Compound	Symmetry	Functional	Result	experiment
H5MgRb3	I4/mcm, tetragonal	HSE06	calculated minimum direct band gap 4.06 eV	-
CuN3	I4_1/amd, tetragonal	HSE06+D3	calculated minimum direct band gap 2.71 eV; mass density 3.33 g/cm3; energy relative to competing phases 698 meV/atom	CuN3 (I41/a): band gap 4.17 eV, density 3.26 g/cm³ (293 K)